DFT results

cubic PtAl(110) grown on cubic GaSb(110) | r2SCAN+rVV10 | shortest film–substrate distance 2.46 Å | interfacial dipole 0.56 eV
P4/mbm Nb3Si2(100) on I-42d CuAlS2(101) | r2SCAN+rVV10 | shortest film–substrate distance 2.23 Å | interfacial dipole -1.11 eV